Calculated properties

Ta (space group Im-3m), in tension along [111], other stresses relaxed; r2SCAN (remark: the structure may change to another form before the highest stress); separation of the neighboring tantalum atoms pulled apart most under tensile loading to 9.4% strain 3.129 Å; separation of the neighboring tantalum atoms pulled apart most under tensile loading to 10% strain 3.146 Å; separation of the neighboring tantalum atoms pulled apart most under tensile loading to 12.5% strain 3.218 Å; separation of the neighboring tantalum atoms pulled apart most under tensile loading to 15% strain 3.289 Å; separation of the neighboring tantalum atoms pulled apart most under tensile loading to 17.5% strain 3.361 Å; separation of the neighboring tantalum atoms pulled apart most under tensile loading to 20% strain 3.432 Å